crystal; space group; case; method; CBM depth below vacuum [eV]
Rb7Au5O2; Immm; (001) surface, ending in Au over 2 Rb, from the bulk band edges; r²SCAN; 2.41
chalcopyrite MgSnP₂; -; (101) face, terminated by half a layer of P over Mg, P and Sn, from the bulk band edges; r²SCAN; 3.19
monoclinic Ag1 Ga1 S1 Se1; Cc; (110) face, terminated by Se over Ga, from the bulk band edges; HSE; 4.39
K4SnO4; P-1; (101) surface, ending in K over K and O, from the bulk band edges; HSE; 0.27
beta-OsP4; P-1; (111) surface, ending in P over P and Os, from the bulk band edges; HSE; 3.62
orthorhombic O3 Sn1 Sr1; Imma; (011) face, terminated by half a layer of O over Sn, from the bulk band edges; HSE; 4.80
tetragonal Ag1 Al1 Mg2 Te4; I4̄2m; (110) face, terminated by Te over 2 Mg, from the bulk band edges; r2SCAN+rVV10; 3.46
orthorhombic O4 S3 Sc4; Amm2; (100) face, terminated by half a layer of ScOS over ScO, from the bulk band edges; r²SCAN; 3.24